1. orthorhombic Zr2S3O (Pmc2_1, #26): SevenNet-l3i5 (machine-learned potential) (remark: doubtful: the cell and its end members may not have kept one structure) energy of mixing from ZrO2 and ZrS2 in the Pnma structure 23.55 meV/atom